Calculated properties

According to r2SCAN-D4//ωB97X-D3(BJ), the gas-phase dissociative electron attachment e⁻ + Sn(OtBu)2 → Sn(OtBu) + OtBu⁻ (remark: not checked against measurements) has a thermochemical onset at 0 K of 1.72 eV.